formula  space group  functional  result
C₆H₉NO₄  #19  r²SCAN+rVV10  formation energy -0.5 eV atom⁻¹
6H-RbNiF₃  -  r²SCAN+U  mean Bader charge on rubidium atoms 0.91 e; mean Bader charge on nickel atoms 1.48 e; mean Bader charge on fluorine atoms -0.80 e